DFT results

crystal & system & theory & remark & isotropic ³¹P hyperfine coupling a [MHz] & axial ³¹P hyperfine coupling b (A∥ = a + 2b) [MHz] \\
\hline
zincblende gallium phosphide & Ga-site Si complexed with P-site O, charge -1, spin 1/2, about C1 symmetry, nucleus: P with 4 Ga at 2.35 to 2.57 Å, 5.22 Å from the atom with the most spin & PBEsol on HSE06 geometries & this charge is never the stable one; the isotropic part lacks core polarization; in a test radical the isotropic part was over 25% off the all-electron value & 248 & 7.92 \\